{"compound": "trirutile-type MgTa₂O₆", "system": "(001) face, film 13.8 angstroms in thickness", "method": "GGA-PBE", "conduction band minimum below the vacuum level [eV]": 4.9}
{"compound": "Ca₂PbO₄", "space_group": "Pbam", "system": "(010) face, film 9.9 angstroms in thickness", "method": "HSE06@PBE", "conduction band minimum below the vacuum level [eV]": 3.5}
{"compound": "Pb2SSe", "space_group": "R-3m", "system": "(11-20) surface, 8.6 Å film", "method": "r²SCAN", "conduction band minimum below the vacuum level [eV]": 3.3}
{"compound": "ZrO₂", "space_group": "Pnma", "system": "(010) face, film 6.0 angstroms in thickness", "method": "GGA-PBEsol", "conduction band minimum below the vacuum level [eV]": 2.5, "measured": "ZrO2 (phase not stated): electron affinity = 2.5 eV"}
{"compound": "GaAlS₃", "space_group": "C2/m", "system": "(001) face, film 20.6 angstroms in thickness", "method": "LDA", "conduction band minimum below the vacuum level [eV]": 5.3}
{"compound": "PbSn3O8", "space_group": "Cmmm", "system": "(100) surface, 10.2 Å film", "method": "GGA-PBEsol", "conduction band minimum below the vacuum level [eV]": 6.8}
{"compound": "ilmenite-type LiNbO3", "space_group": "R-3", "system": "(10-11) surface, 8.7 Å film", "method": "HSE06@PBE", "conduction band minimum below the vacuum level [eV]": 3.0, "measured": "LiNbO3 (R3c): electron affinity = 1.5 eV"}
{"compound": "HfZrO4", "space_group": "Pc", "system": "(010) surface, 5.2 Å film", "method": "GGA-PBEsol", "remark": "doubtful: the cells may differ in a second way, such as a distortion that only some of them made, so their differences needn't come from the stated change", "conduction band minimum below the vacuum level [eV]": 3.4}
{"compound": "TiSn₂S₆", "space_group": "C2/m", "system": "isolated sheet, layer count 1", "method": "GGA-PBEsol", "conduction band minimum below the vacuum level [eV]": 5.9}
{"compound": "In₂GaAsSb₂", "space_group": "Imm2", "system": "(100) face, film 8.9 angstroms in thickness", "method": "GGA-PBE", "conduction band minimum below the vacuum level [eV]": 3.9}
{"compound": "BiSbTe₃", "space_group": "C2/m", "system": "isolated sheet, layer count 1", "method": "HSE06@PBE", "conduction band minimum below the vacuum level [eV]": 4.1}
{"compound": "W2Mo2S5Se3", "space_group": "Cm", "system": "sheet, 1 layer", "method": "PBE+D3(BJ)", "remark": "doubtful", "conduction band minimum below the vacuum level [eV]": 3.7}
{"compound": "HfSn₂Se₆", "space_group": "C2/m", "system": "isolated sheet, number of layers: 2", "method": "r2SCAN+rVV10", "conduction band minimum below the vacuum level [eV]": 5.6}
{"compound": "NaSbSeTe", "space_group": "R3m", "system": "(112̄0) face, film 6.3 angstroms in thickness", "method": "GGA-PBEsol", "conduction band minimum below the vacuum level [eV]": 4.0}
{"compound": "Na3As-type Na₃Sb", "system": "(0001) face, film 19.1 angstroms in thickness", "method": "PBE+D3(BJ)", "conduction band minimum below the vacuum level [eV]": 2.3, "measured": "Na3Sb (P63/mmc): electron affinity = 2.1 eV"}
{"compound": "ordered GaSe₀.₅S₀.₅", "system": "isolated sheet", "method": "GGA-PBE", "remark": "doubtful", "conduction band minimum below the vacuum level [eV]": 3.9}
{"compound": "ordered Sc₀.₅Al₀.₅N", "space_group": "Cm", "system": "(010) face, film 5.1 angstroms in thickness", "method": "GGA-PBE", "conduction band minimum below the vacuum level [eV]": 2.4}
{"compound": "GeSb2Se4", "space_group": "R3m", "system": "sheet, 1 layer", "method": "LDA", "remark": "doubtful", "conduction band minimum below the vacuum level [eV]": 5.7}
{"compound": "PbCdS₂", "space_group": "Pmn2₁", "system": "(100) face, film 5.8 angstroms in thickness", "method": "HSE", "conduction band minimum below the vacuum level [eV]": 4.0}
{"compound": "SnGe2SeTe2", "space_group": "P3m1", "system": "(11-20) surface, 8.4 Å film", "method": "GGA-PBEsol", "conduction band minimum below the vacuum level [eV]": 4.1}
{"compound": "SnPtS₂Se₂", "space_group": "C2/m", "system": "isolated sheet, number of layers: 3", "method": "PBE+D3(BJ)", "conduction band minimum below the vacuum level [eV]": 4.9}
{"compound": "Mn₂HgS₃", "space_group": "Imm2", "system": "(100) face, film 4.1 angstroms in thickness", "method": "GGA-PBE", "conduction band minimum below the vacuum level [eV]": 4.4}
{"compound": "AlPO₄", "space_group": "P2₁", "system": "(001) face, film 4.5 angstroms in thickness", "method": "PBE0@PBE", "conduction band minimum below the vacuum level [eV]": 1.9}
{"compound": "BiSbSe₂Te", "space_group": "R3m", "system": "isolated sheet, layer count 1", "method": "r2SCAN+D3(BJ)", "conduction band minimum below the vacuum level [eV]": 4.6}
{"compound": "A-type Lu2O3", "space_group": "P-3m1", "system": "(0001) surface, 11.5 Å film", "method": "revPBE+D3", "conduction band minimum below the vacuum level [eV]": 2.4, "measured": "Lu2O3 (Ia-3): electron affinity = 2 eV"}
{"compound": "γ-LiAlO₂", "system": "(001) face, film 9.4 angstroms in thickness", "method": "GGA-PBEsol", "conduction band minimum below the vacuum level [eV]": 2.5}
{"compound": "HfO₂", "system": "(100)-oriented film, approximately 12 Å thick", "method": "GGA-PBEsol", "conduction band minimum below the vacuum level [eV]": 3.7}
{"compound": "zinc-blende InP", "system": "(110) face, film 10.4 angstroms in thickness", "method": "HSE06@PBE", "conduction band minimum below the vacuum level [eV]": 3.9, "measured": "electron affinity = 4.38 eV (single crystal, (110) face, photoelectric threshold minus gap)"}
{"compound": "rock-salt MgSe", "space_group": "Fm-3m", "system": "(110) surface, 9.7 Å film", "method": "r2SCAN+D3(BJ)", "conduction band minimum below the vacuum level [eV]": 3.6}
{"compound": "TiSiC2", "space_group": "P63mc", "system": "(10-10) surface, 8.3 Å film", "method": "GGA-PBE", "conduction band minimum below the vacuum level [eV]": 2.9}
{"compound": "ScInGaN3", "space_group": "P3m1", "system": "(11-20) surface, 6.3 Å film", "method": "r²SCAN", "conduction band minimum below the vacuum level [eV]": 4.5}
{"compound": "Cd₂PI", "space_group": "P3m1", "system": "(112̄0) face, film 4.3 angstroms in thickness", "method": "GGA-PBE", "conduction band minimum below the vacuum level [eV]": 3.3}